Computed values

Dilute-limit As incorporation in β-Mn<sub>3</sub>Al<sub>9</sub>Si was studied in r2SCAN (remark: it replaces Al; with a chemical potential of -0.12 eV for the replaced atom), where its heat of solution from its element equals 0.63 eV.

Dilute-limit Ga incorporation in O1 Ru1 Zr3 (space group Cmcm) was studied in r2SCAN (remark: it replaces Ru; with a chemical potential of -1.31 eV for the replaced atom), where its heat of solution from its element equals -1.22 eV.

A dilute Sn solute in L12 Mn3Ir (space group Pm-3m) was studied in r2SCAN (remark: it replaces Ir; with a chemical potential of -1.45 eV for the replaced atom), where its heat of solution from its element equals 0.31 eV.

Dilute-limit As incorporation in base-centered orthorhombic (BCO) nitinol was studied in r2SCAN (remark: it replaces Ni; with a chemical potential of -0.76 eV for the replaced atom), where its heat of solution from its element equals -1.30 eV.

Within r2SCAN, a dilute Sc solute in CsCl-type RuSi (space group Pm-3m) (remark: it replaces Si; with a chemical potential of -1.3 eV for the replaced atom) is found to have a heat of solution from its element of -2.40 eV.

A dilute Te solute in anti-CdI2-type Ti2O (space group P-3m1) was studied in r2SCAN (remark: it replaces Ti; with a chemical potential of -0.33 eV for the replaced atom), where its heat of solution from its element equals 1.80 eV.

Within r2SCAN, a dilute Au solute in α-Ti (space group P63/mmc) (remark: it replaces Ti) is found to have a heat of solution from its element of -0.87 eV, a heat of solution at saturation of 0.68 eV, a change of volume of -1.9 Å³ per solute atom and a strongest binding with a neighbouring vacancy of 0.34 eV.

Dilute C replacing Si in dizirconium silicide (space group I4/mcm) was studied in r2SCAN (remark: with a chemical potential of -2.48 eV for the replaced atom), where its heat of solution from its element equals 0.17 eV.